First-principles data

## VK$_{2}$Br$_{6}$ [C2/m]
HSE06 results
shortest distance between two atoms: 2.432 Å

## InCu$_{3}$Se$_{4}$ [I-42m]
r2SCAN results
formation energy: -0.38 eV per atom

## Mg2CoH5 [P4/nmm]
r2SCAN results
lattice constant a: 4.406 Å
lattice constant c: 6.520 Å
measured: a = 4.463, c = 6.593 Å (Mg2CoH5 type)

## Ge2N2O [Cm], Se substituting for Ge, 1 in 12
rev-vdW-DF2 results
computed widest gap near the Fermi level: 2.075 eV
computed gap between filled and empty levels: 2.075 eV

## Cu$_{2}$CaGeS$_{4}$ [I-42m]
PET-OMat-S+D3(BJ) (machine-learned potential) results
bulk modulus: 60 GPa

## PdRuYLa [F-43m], (110) facet, 7.4 Å slab
PBEsol results
work function: 3.40 eV

## In$_{2}$PAs [Pmm2], Va$_{\mathrm{P}}$ (q = 0) defect (site 2 of 3), 32-atom cell, chemical potentials of the pure elements
MACE-MPA-0 (machine-learned potential) results
formation energy: 1.91 eV

## Al$_{4}$Ca [I4/mmm], Cd$_{\mathrm{Ca}}$ defect, site fraction 1/9
PBEsol results
density of states within about 0.4 eV of the Fermi level: 0.372 states/eV per atom

## Ti2FeCoSb2 [P-4m2]
r2SCAN results
density of states within about 0.4 eV of the Fermi level: 0.361 states/eV per atom
spin polarisation near the Fermi level: -72.32 %
largest spin moment on one atom: 1.819 μB

## Rh$_{4}$MnHf$_{5}$ [P4/mmm], (101) facet, 9.4 Å slab
r²SCAN+rVV10 results
work function: 3.85 eV

## Sn$_{2}$Cs$_{4}$BrCl$_{3}$I$_{4}$ [C2/m]
PBEsol results
formation energy: -1.47 eV per atom

## Pt3SnSeS7 [Cm]
PET-OMat-S+D3(BJ) (machine-learned potential) results
remark: doubtful: it relaxed to a cell whose proportions differ from the given one's by over 8%
formation energy: -0.47 eV per atom

## La5RuSn2 [Pbam]
r2SCAN results
density of states within about 0.4 eV of the Fermi level: 0.803 states/eV per atom

## CuMgP [P4/nmm], (001) facet, 6.1 Å slab
mTASK results
computed smallest direct gap: 1.760 eV

## SnVS$_{4}$ [P2$_{1}$/c]
HSE12 results
net magnetic moment: 0.22 μB per atom

## MgPt2Ga [P63/mmc], neutral Pt interstitial, 32-atom cell, from the pure elements
PET-OMat-S (machine-learned potential) results
formation energy: -0.90 eV